Calculated properties

r2SCAN+rVV10 gives H2 adsorbed on Si(100)-(2×1), with one H on each dimer atom, carrying the product of MoO2Br2 → MoOBr2(H)* + O* (with what it took from the surface in brackets) (lateral cell area: 1.18 nm²) a change in the surface-normal dipole moment per cell on adsorption, positive if its positive end is on the vacuum side of 0.02 e Å, a zero-point energy (ZPE) contribution to the adsorption energy of 0.04 eV and a ΔS_ads^harm at 250 °C, 1 bar of -59 J/(mol K).
r2SCAN+rVV10 gives pyridine adsorbed on AlN(0001) with every outermost Al atom capped, 75% by NH2 and 25% by NH3 (lateral cell area: 1.00 nm²) (remark: the polar slab has an unscreened field) a change in the surface-normal dipole moment per cell on adsorption, positive if its positive end is on the vacuum side of -0.06 e Å, a zero-point energy (ZPE) contribution to the adsorption energy of 0.02 eV and a ΔS_ads^harm at 250 °C, 1 bar of -146 J/(mol K).